Calculated properties

Zr<sub>11</sub>VO<sub>24</sub> (No. 25); r²SCAN+U and HSE06 (remark: signs depend on the cell's orientation); piezoelectric modulus e<sub>15</sub>: 1.68 C/m2; piezoelectric modulus e<sub>24</sub>: 1.32 C/m2; piezoelectric modulus e<sub>31</sub>: 0.46 C/m2; piezoelectric modulus e<sub>32</sub>: 0.07 C/m2; piezoelectric modulus e<sub>33</sub>: 0.15 C/m2
In<sub>2</sub>VTe<sub>4</sub> (No. 164); r²SCAN+rVV10 (remark: without LO-TO splitting); top zone-centre optical mode: 217 cm^-1
Zr5Si4 (P41212); r²SCAN; energy below which phonons contribute half of the electrical resistivity at 77 K: 17 meV
YAlTiO<sub>5</sub> (No. 55), hole carriers; r²SCAN with spin–orbit coupling (remark: The holes are so heavy that they may hop rather than move in bands, which the calculation assumes); maximum PF/τ at 300 K: 8.9 ×10¹⁰ W/(m K² s); maximum PF/τ at 600 K: 10 ×10¹⁰ W/(m K² s); maximum PF/τ at 900 K: 12 ×10¹⁰ W/(m K² s)
BaSr<sub>2</sub>As<sub>4</sub> (No. 43); HSE06 with spin–orbit coupling; σ/τ at zero doping and T = 600 K: 0.00020 ×10¹⁸ per Ω m s; σ/τ at zero doping and T = 900 K: 0.013 ×10¹⁸ per Ω m s
ordered Sr<sub>0.5</sub>Ca<sub>0.5</sub>O<sub>2</sub> (No. 5), negative charge carriers (e⁻); HSE06 with spin–orbit coupling; thermoelectric power at 300 K and a carrier density of 1e+18 cm⁻³: -612 μV/K; thermoelectric power at 300 K and a carrier density of 1e+19 cm⁻³: -415 μV/K; thermoelectric power at 300 K and a carrier density of 1e+20 cm⁻³: -225 μV/K; thermoelectric power at 300 K and a carrier density of 1e+21 cm⁻³: -71 μV/K
ScGeTaO<sub>6</sub> (No. 102), evaluated at temperature T = 300 K; r²SCAN; cubic anharmonicity of the forces at classical thermal amplitudes as a percentage of the harmonic term: 13; percentage share of four-phonon interactions in the scattering of heat-conducting phonons: 4; coherences' conductivity κ<sub>C</sub> as a percentage of total lattice thermal conductivity: 5
Mg<sub>6</sub>PdO<sub>8</sub> (No. 225); r²SCAN; rms vibrational amplitude of magnesium along a single axis at T = 298 K: 0.067 angstrom; rms vibrational amplitude of palladium along a single axis at T = 298 K: 0.048 angstrom; rms vibrational amplitude of oxygen along a single axis at T = 298 K: 0.065 angstrom